Q: What does r²SCAN give for Ge2BiSbTe5 in P3m1 (remark: doubtful: it includes the strain energy of another functional's geometry)?
A: The E_f is -0.10 eV atom⁻¹.